First-principles data

Calculations on Zn3TeO6 (R-3) (ion: Zn, by: vacancy, directions: 3) with r2SCAN (on a learned potential's structures, which DFT didn't relax again where its forces were small, with any size correction from that potential's own relaxations) yield an activation barrier for zinc vacancy migration in three dimensions of 0.87 eV.